- pristine (-111) facet of m-ZrO2, surface Zr atom (bonded to 6 O, and to O of the adsorbate; 1.4 Å below the adsorbate-free surface's top heavy atom; one of 2 alike) beside reacted CF3COOH (split into C2F3O2 (on Zr) and H (on O)), adsorption density 0.75 nm⁻²: PBEsol ΔSCF on r²SCAN+rVV10 geometries (remark: its lab check passed, but had no case like this; its calibration, in a metal, may not carry over; other products may be lower; less sure for a transition metal in a compound) E_B(Zr 3d5/2) (adsorbate-free surface E_vac = 0, calibrated to one experimental line) 186.43 eV
- clean, distorted cubic TaN(100) surface, Zr atom (bonded to 3 N and 5 C, and to N of the surface) of intact adsorbed ZrCp(NMe2)3, adsorption density 0.65 nm⁻²: RPBE ΔSCF on r²SCAN+rVV10 geometries (remark: its lab check passed, but had no case like this; the thin slab distorts; the surface is metastable, as it has a lower form; the slab is probably too thin, so it may be 0.4 eV off; its calibration, in a metal, may not carry over; less sure for a transition metal in a compound) binding energy of the Zr 3d5/2 photoemission line (zero at the Fermi level, calibrated using one measured line) 180.44 eV